At the r2SCAN+rVV10 level, NiV₂O₆ [Amm2] (remark: doubtful) shows a mean electron effective mass of 2.32 m_e. According to r2SCAN+D3(BJ), a 2D sheet of Pt₄S₃Se₃Te₂ [Cm] (1 layer) (remark: doubtful) has an electron affinity of 5.16 eV. At the PET-OMAD-S (machine-learned potential) level, Y₈C₂SeS₃ [C2/m] shows a formation energy of -1.36 eV/atom. According to PBEsol+DMFT, Fe₉CoPt₂ [P4/mmm] has a largest lasting moment of a d shell in the paramagnet of 2.342 μB and a largest instantaneous moment of a d shell of 2.641 μB. At the DFT (PBEsol) level, neutral antisite scandium on the yttrium sublattice in YSc₄Ir₅ [P4/mmm] (40-atom cell, from the pure elements) shows a formation energy of -0.46 eV. At the r2SCAN meta-GGA level, tin at the antimony position in Ti₆VSb₂ [P6̄2m] (1 in 6) shows a substitution energy of 0.61 eV. At the r2SCAN-L level, a neutral W-on-Nb antisite (site 2 of 2) in TiNb2WAl12 [Cmm2] (48-atom cell) shows a density of states within about 0.4 eV of the Fermi level of 0.224 states/eV per atom. According to r2SCAN meta-GGA, a neutral Sb-on-B antisite in GaBPSb [P3m1] (36-atom cell) (remark: doubtful: the result may have an error that comes from the set-up or the analysis) has a mean outward shift of the defect site's first shell of neighbours of 0.521 Å. At the DFT-LDA level, Ca₂Mg₃Y(110) [P4/mmm] (10.8 Å film) (remark: doubtful: it includes the strain energy of another functional's geometry) shows a surface energy of 0.76 J/m2. According to HSE06 hybrid DFT, Ag₂H₂F₅(010) [Immm] (7.2 Å film) (remark: doubtful: it includes the strain energy of another functional's geometry) has a surface energy of 0.11 J/m2. According to r2SCAN meta-GGA, a neutral H interstitial in HPbSeBr [C2/m] (24-atom cell, from the pure elements) (remark: doubtful: it includes the strain energy of another functional's geometry) has a formation energy of 1.15 eV. At the DFT-LDA level, Mn substituting for Ta (site 2 of 2) in 6R-TaSe2 [R3m] (1 in 8) (remark: doubtful: it includes the strain energy of another functional's geometry) shows a substitution energy of 1.87 eV. According to r2SCAN+D3(BJ)+SOC, Zr₄NbN₄(100) [I4/m] (3.5 Å film) has a work function of 2.77 eV. At the DFT-LDA level, ScZrIn [P6₃/mmc] shows a density of states within about 0.4 eV of the Fermi level of 1.237 states/eV per atom. According to r2SCAN meta-GGA, the (100) surface of Ag2GaAl6 [C2/m] (8.5 Å film) has a surface energy of 0.96 J/m2. At the BEEF-vdW level, FrSnAs(101̄0) [P6₃mc] (7.3 Å film) shows an electron affinity of 2.76 eV.